La2SnSe in Cmcm by r2SCAN+rVV10 → real permittivity ε′ at 633 nm 1.5, ε2 at 633 nm 9.7
orthorhombic YBiSn2O7 in Imma, #74 by r²SCAN → yttrium 4d occupation number per atom 1.1, centre of gravity of the occupied Y 4d states with respect to the top of the valence band -2.79 eV, bismuth 6s occupation number per atom 1.9, centre of gravity of the occupied Bi 6s states with respect to the top of the valence band -8.04 eV, bismuth 6p occupation number per atom 1.2, centre of gravity of the occupied Bi 6p states with respect to the top of the valence band -3.70 eV
tetragonal Fe2Ir9Zn in P4/mmm, #123 by r²SCAN → magnetic moment 0.00 μ_B/atom
tetragonal NaBa2CeF8 in I-4m2, #119 by r2SCAN+U → magnetic moment 0.08 μ_B/atom
orthorhombic Ba2CrS4 in Pnma, #62 by r2SCAN+rVV10 → ΔHf -1.78 eV/atom
CsRb2Ge2Cl7 in C2/m by r2SCAN+rVV10 → magnitude of CQ(Rb) 6.00 MHz, highest Rb NQR frequency 3.00 MHz, electric field gradient Vzz at Ge -4.09 ×10²¹ V/m², η of the EFG at Ge 0.56, magnitude of CQ(Ge) 19.4 MHz, highest Ge NQR frequency 3.15 MHz
Sr2Ca2Pt3 in R-3m by r²SCAN → color coordinate L* 77, CIELAB red-green coordinate a* -3, yellowness (b*) -3, chroma C* 4
orthorhombic Ba3SrPtBi2 in Immm, #71 by r2SCAN+rVV10 → barium 5p occupation number per atom 6.0, centre of gravity of the occupied Ba 5p states with respect to the top of the valence band -13.63 eV, platinum 5d occupation number per atom 9.5, centre of gravity of the occupied Pt 5d states with respect to the top of the valence band -2.91 eV, bismuth 6s occupation number per atom 1.9, centre of gravity of the occupied Bi 6s states with respect to the top of the valence band -9.31 eV